DFT results

crystal  system  theory  remark  result
the aqueous cleavage of the Si-N bond of SiH(OH)2-NHSiH3 (a cluster model of silicon nitride) by H2F3⁻  3 further explicit waters, etchant at 1 mol/L, associative path  PBE0-D3(BJ)/SMD//B3LYP-D4  this method missed its lab check; the change with temperature is unreliable; ωB97M-V's Si-N barriers are far below those from measured etch rates  log10 of the pseudo-first-order Eyring rate constant per bond in s⁻¹ at 80 °C and 1 mol/L etchant 4.2
Ge–Si oxidation by H₂O₂(aq) in SiGe modeled as the GeH₂(SiH₃)-SiH₃ cluster  stepwise oxidation mechanism, 4 additional explicit waters, etchant concentration 1 mol/L  ωB97M-V/C-PCM//B3LYP-D4  this method missed its lab check; the change with temperature is unreliable; ωB97M-V's barriers for Ge and SiGe are far above those from measured etch rates  log10 of the pseudo-first-order Eyring rate constant per bond in s⁻¹ at 80 °C and 1 mol/L etchant -8.0
Si–Ge oxidation by H₂SO₅(aq) in SiGe modeled as the Si(GeH₃)(OH)₂-GeH₃ cluster  3 extra waters included explicitly, relative to the preassociated etchant at 1 M, multistep oxidation path  r2SCAN-D4/SMD//B3LYP-D4  this method missed its lab check; the change with temperature is unreliable; ωB97M-V's barriers for Ge and SiGe are far above those from measured etch rates  log10 of the pseudo-first-order Eyring rate constant per bond in s⁻¹ at 80 °C and 1 mol/L preassociated etchant 3.4; log10 of the pseudo-first-order Eyring rate constant per bond in s⁻¹ at 130 °C and 1 mol/L preassociated etchant 3.5
Al–As oxidation by H₂O₂(aq) in AlAs modeled as the Al(OH)₂(H₂O)-AsH₂ cluster  stepwise oxidation mechanism, 3 additional explicit waters, etchant concentration 1 mol/L  ωB97M-V/C-PCM//B3LYP-D4  this method missed its lab check; the change with temperature is unreliable; the metal has fewer neighbors than in many solids, so may react far more easily than its film; the metal may hold too few waters; ωB97M-V's barriers on metals are below measured ones  log10 of the pseudo-first-order Eyring rate constant per bond in s⁻¹ at 80 °C and 1 mol/L etchant 3.7
aqueous-phase H₂O₂ oxidation of the SiH(SiH₃)₂-SiH₃ cluster model of Si at its Si-Si bond  1 additional explicit water molecule(s), etchant 1 mol/L, stepwise oxidation  PBE0-D3(BJ)/SMD//B3LYP-D4  this method missed its lab check; the change with temperature is unreliable  log10 of the pseudo-first-order Eyring rate constant per bond in s⁻¹ at 80 °C and 1 mol/L etchant -9.6
aqueous-phase reaction of NH₂O⁻ with Ge(OH)₃-GeH₃ (Ge cluster model) that breaks the Ge-Ge bond  3 added explicit waters, c(etchant) = 1 mol/L, along the associative path  r2SCAN-D4/SMD//B3LYP-D4  this method missed its lab check; the change with temperature is unreliable; ωB97M-V's barriers for Ge and SiGe are far above those from measured etch rates  log10 of the pseudo-first-order Eyring rate constant per bond in s⁻¹ at 80 °C and 1 mol/L etchant 0.7
aqueous Hf–N bond scission via acid hydrolysis with H₃O⁺ in a HfF₃-NH₂ cluster representing the oxidized surface of hafnium nitride  3 extra explicit H2O, [etchant] = 1 M, hydrolysis pathway  r2SCAN-D4/SMD//B3LYP-D4  this method missed its lab check; the change with temperature is unreliable; the metal has fewer neighbors than in many solids, so may react far more easily than its film; the metal may hold too few waters; ωB97M-V's barriers on metals are below measured ones  log10 of the pseudo-first-order Eyring rate constant per bond in s⁻¹ at 80 °C and 1 mol/L etchant 6.2; log10 of the pseudo-first-order Eyring rate constant per bond in s⁻¹ at 160 °C and 1 mol/L etchant 7.5
the aqueous cleavage of the Zn-O bond of Zn(OH)(H2O)2-OGa(OH)2(H2O) (a cluster model of an oxide of In, Ga, Zn or Sn, such as IGZO or ITO) by HF  3 further explicit waters, etchant at 1 mol/L, a path on which the metal first binds the new group  r2SCAN-D4/SMD//B3LYP-D4  this method missed its lab check; the change with temperature is unreliable; the metal has fewer neighbors than in many solids, so may react far more easily than its film; the metal may hold too few waters; ωB97M-V's barriers on metals are below measured ones; forms with a further bridge, which can be much lower, were left out  log10 of the pseudo-first-order Eyring rate constant per bond in s⁻¹ at 80 °C and 1 mol/L etchant 8.1
aqueous HF/H₃O⁺ cleavage of the Ge–Ge bond in GeH(GeH₃)₂–GeH₃, a cluster model for germanium  microsolvated with 3 more H2O, 1 mol/L etchant, pre-formed etchant complex, dissociative pathway  LC-ωPBE-D3(BJ)/SMD//B3LYP-D4  this method missed its lab check; the change with temperature is unreliable; ωB97M-V's barriers for Ge and SiGe are far above those from measured etch rates  log10 of the pseudo-first-order Eyring rate constant per bond in s⁻¹ at 80 °C and 1 mol/L preassociated etchant -14.4
aqueous-phase Si–O bond cleavage by H2O in a Si(CH₃)₂F-OSiH₃ cluster model of low-k organosilicate glass  in neat water with 3 additional explicit waters, associative route  ωB97M-V/C-PCM//B3LYP-D4  this method missed its lab check; the change with temperature is unreliable  log10 k (Eyring, per bond, k in s⁻¹, 80 °C, pure water) -3.9; log10 k (Eyring, per bond, k in s⁻¹, 160 °C, pure water) -2.4
breaking of the Si-O bond in a cluster model of SiO₂, SiF₃-OSiF₃, on reaction with HF₂⁻ in the aqueous phase  3 added explicit waters, c(etchant) = 1 mol/L, along the associative path  r2SCAN-D4/SMD//B3LYP-D4  this method missed its lab check; the change with temperature is unreliable; rough, as its top isn't a saddle  log10 of the pseudo-first-order Eyring rate constant per bond in s⁻¹ at 80 °C and 1 mol/L etchant 8.8
the aqueous cleavage of the Si-O bond of Si(OH)-O at a corner of the cage Si4O6, whose other corners bear H (a cluster model of SiO2) by water (helped by H3PO4)  3 further explicit waters, etchant at 1 mol/L, associative path  LC-ωPBE-D3(BJ)/SMD//B3LYP-D4  this method missed its lab check; the change with temperature is unreliable  log10 of the pseudo-first-order Eyring rate constant per bond in s⁻¹ at 80 °C and 1 mol/L etchant 2.9; log10 of the pseudo-first-order Eyring rate constant per bond in s⁻¹ at 160 °C and 1 mol/L etchant 2.8
the aqueous cleavage of the Si-As bond of SiH2(OH)-AsH2 (a cluster model of arsenic-doped silicon) by F⁻ with NH4⁺  3 further explicit waters, etchant at 1 mol/L, its parts already together, associative path  ωB97M-V/C-PCM//B3LYP-D4  this method missed its lab check; the change with temperature is unreliable  log10 of the pseudo-first-order Eyring rate constant per bond in s⁻¹ at 80 °C and 1 mol/L preassociated etchant 5.8
the aqueous oxidation of the Ga-P bond of Ga(OH)2(H2O)-PH2 (a cluster model of GaP) by HO2⁻  3 further explicit waters, etchant at 1 mol/L, multistep oxidation  PBE0-D3(BJ)/SMD//B3LYP-D4  this method missed its lab check; the change with temperature is unreliable; the metal has fewer neighbors than in many solids, so may react far more easily than its film; the metal may hold too few waters; ωB97M-V's barriers on metals are below measured ones  log10 of the pseudo-first-order Eyring rate constant per bond in s⁻¹ at 80 °C and 1 mol/L etchant -0.9
Si–Si bond cleavage in the SiGe cluster model SiF₃-Si(SiH₃)₂GeH₃ by F⁻ in aqueous solution  3 added explicit waters, c(etchant) = 1 mol/L, along the associative path  r2SCAN-D4/SMD//B3LYP-D4  this method missed its lab check; the change with temperature is unreliable; the vibrations don't confirm a saddle  log10 of the pseudo-first-order Eyring rate constant per bond in s⁻¹ at 80 °C and 1 mol/L etchant 7.2
cleavage of the Si–N bond of the silicon nitride cluster model SiF₃-N(SiH₃)₂ by H₃PO₄ in aqueous solution  etchant 1 mol dm⁻³, 1 additional explicit solvent water, associative mechanism  r2SCAN-D4/SMD//B3LYP-D4  this method missed its lab check; the change with temperature is unreliable; ωB97M-V's Si-N barriers are far below those from measured etch rates  log10 of the pseudo-first-order Eyring rate constant per bond in s⁻¹ at 80 °C and 1 mol/L etchant 6.4; log10 of the pseudo-first-order Eyring rate constant per bond in s⁻¹ at 160 °C and 1 mol/L etchant 5.6
breaking of the W-O bond in a cluster model of WO₃, WO₂(OH)-OWO₂OH, on reaction with HF₂⁻ in the aqueous phase  microsolvated by 4 extra waters, 1 mol/L etchant, metal binds the entering ligand first  PBE0-D3(BJ)/SMD//B3LYP-D4  this method missed its lab check; the change with temperature is unreliable; the metal has fewer neighbors than in many solids, so may react far more easily than its film; the metal may hold too few waters; ωB97M-V's barriers on metals are below measured ones; forms with a further bridge, which can be much lower, were left out  log10 of the pseudo-first-order Eyring rate constant per bond in s⁻¹ at 80 °C and 1 mol/L etchant 6.3
aqueous-phase H₂O₂ oxidation of the Si(OH)₃-Si(SiH₃)₃ cluster model of Si at its Si-Si bond  stepwise oxidation mechanism, 3 additional explicit waters, etchant concentration 1 mol/L  ωB97M-V/C-PCM//B3LYP-D4  this method missed its lab check; the change with temperature is unreliable  log10 of the pseudo-first-order Eyring rate constant per bond in s⁻¹ at 80 °C and 1 mol/L etchant -3.7
the aqueous cleavage of the In-O bond of InF2(H2O)-OIn(OH)2(H2O) (a cluster model of In2O3) by HF2⁻  3 further explicit waters, etchant at 1 mol/L, a path on which the metal first binds the new group  r2SCAN-D4/SMD//B3LYP-D4  this method missed its lab check; the change with temperature is unreliable; the metal has fewer neighbors than in many solids, so may react far more easily than its film; the metal may hold too few waters; ωB97M-V's barriers on metals are below measured ones; forms with a further bridge, which can be much lower, were left out  log10 of the pseudo-first-order Eyring rate constant per bond in s⁻¹ at 80 °C and 1 mol/L etchant 6.4
the aqueous cleavage of the Ge-O bond of Ge(OH)-OGeOH (a cluster model of GeO) by H3PO4  3 further explicit waters, etchant at 1 mol/L, associative path  PBE0-D3(BJ)/SMD//B3LYP-D4  this method missed its lab check; the change with temperature is unreliable; counts from a minimum that may not be reached; rough, as its top isn't a saddle  log10 of the pseudo-first-order Eyring rate constant per bond in s⁻¹ at 80 °C and 1 mol/L etchant 8.3; log10 of the pseudo-first-order Eyring rate constant per bond in s⁻¹ at 160 °C and 1 mol/L etchant 8.2
breaking of the Si-Ge bond in a cluster model of SiGe, Si(GeH₃)(OH)F-GeH₃, on reaction with HF₂⁻ in the aqueous phase  3 added explicit waters, c(etchant) = 1 mol/L, along the associative path  ωB97M-V/C-PCM//B3LYP-D4  this method missed its lab check; the change with temperature is unreliable; the vibrations don't confirm a saddle; ωB97M-V's barriers for Ge and SiGe are far above those from measured etch rates  log10 of the pseudo-first-order Eyring rate constant per bond in s⁻¹ at 80 °C and 1 mol/L etchant 6.0
the aqueous oxidation of the Si-H bond of Si(SiH3)F2-H (a cluster model of silicon) by HO2⁻  3 further explicit waters, etchant at 1 mol/L, multistep oxidation  ωB97M-V/C-PCM//B3LYP-D4  this method missed its lab check; probably too high, as this functional overestimates saddles with a long O-O bond  log10 of the pseudo-first-order Eyring rate constant per bond in s⁻¹ at 25 °C and 1 mol/L etchant -0.9
Si–N bond-breaking reaction of the SiCN model cluster Si(CH₃)(OH)₂-NHSiH₃ with HF and H₃PO₄ in water  3 additional explicit water molecules, 1 M preassociated etchant, associative pathway  LC-ωPBE-D3(BJ)/SMD//B3LYP-D4  this method missed its lab check; the change with temperature is unreliable; ωB97M-V's Si-N barriers are far below those from measured etch rates  log10 of the pseudo-first-order Eyring rate constant per bond in s⁻¹ at 80 °C and 1 mol/L preassociated etchant 5.9; log10 of the pseudo-first-order Eyring rate constant per bond in s⁻¹ at 160 °C and 1 mol/L preassociated etchant 5.1
attack by two HF(aq) on the SiN_x model cluster Si(NH₂)₂(OH)-NH₂ with rupture of the Si–N bond  3 additional explicit water molecules, 1 M preassociated etchant, associative pathway  LC-ωPBE-D3(BJ)/SMD//B3LYP-D4  this method missed its lab check; the change with temperature is unreliable; ωB97M-V's Si-N barriers are far below those from measured etch rates  log10 of the pseudo-first-order Eyring rate constant per bond in s⁻¹ at 80 °C and 1 mol/L preassociated etchant 5.2